Calculated properties

| formula | space group | theory | result |
|---|---|---|---|
| Ba$_{4}$LaO$_{5}$ | #79 | r²SCAN+rVV10 | D$_{calc}$ 6.39 g cm⁻³; energy above the convex hull of competing phases 17 meV atom⁻¹; E$_{coh}$ per atom 5.64 eV/atom; density of states at the Fermi level 0.21 per eV per atom |
| ordered Ge$_{0.5}$Si$_{0.5}$O$_{2}$ | #82 | r2SCAN | D$_{calc}$ 2.99 g cm⁻³; energy above the convex hull of competing phases 58 meV atom⁻¹; E$_{coh}$ per atom 5.65 eV/atom |
| NiAs-type IrSn | #194 | r²SCAN+rVV10 | D$_{calc}$ 13.40 g cm⁻³; energy above the convex hull of competing phases -9 meV atom⁻¹; E$_{coh}$ per atom 5.73 eV/atom; density of states at the Fermi level 0.37 per eV per atom |
| NiMnP$_{2}$O$_{7}$ | #5 | r²SCAN+U | D$_{calc}$ 3.97 g cm⁻³; energy above the convex hull of competing phases 0 meV atom⁻¹ |